DFT results

Ta3GaC2 (space group P63/mmc)
functional: DFT (r2SCAN)
states at Fermi level with spin-orbit coupling: 0.07 per eV per atom

IrSrBaGe (space group R3m)
functional: r²SCAN+rVV10
states at Fermi level with spin-orbit coupling: 0.79 per eV per atom

Ta3B2 (space group P4/mbm)
functional: DFT (r2SCAN)
states at Fermi level with spin-orbit coupling: 0.25 per eV per atom
cohesive energy with spin-orbit coupling: 7.73 eV/atom

Zr6SiSb2 (space group P-62m)
functional: DFT (r2SCAN)
states at Fermi level with spin-orbit coupling: 0.31 per eV per atom

Hf5CN4 (space group R-3m)
functional: DFT (r2SCAN)
states at Fermi level with spin-orbit coupling: 0.26 per eV per atom
cohesive energy with spin-orbit coupling: 7.43 eV/atom

monoclinic Cr3Te4
functional: r²SCAN+rVV10
states at Fermi level with spin-orbit coupling: 0.32 per eV per atom

pyrite-type manganese ditelluride
functional: r²SCAN+rVV10
states at Fermi level with spin-orbit coupling: 0.04 per eV per atom

NbHf2Te2 (space group I4/mmm)
functional: r²SCAN+rVV10
states at Fermi level with spin-orbit coupling: 0.44 per eV per atom

Rh3Te4 (space group C2/m)
functional: DFT (r2SCAN)
states at Fermi level with spin-orbit coupling: 0.42 per eV per atom

ZnTe (space group Cmcm)
functional: r²SCAN+rVV10
states at Fermi level with spin-orbit coupling: 0.28 per eV per atom

Fe2Y5Te2 (space group Cmcm)
functional: r²SCAN+rVV10
states at Fermi level with spin-orbit coupling: 0.40 per eV per atom

Ta4BaO6 (space group P4/mmm)
functional: DFT (r2SCAN)
states at Fermi level with spin-orbit coupling: 0.16 per eV per atom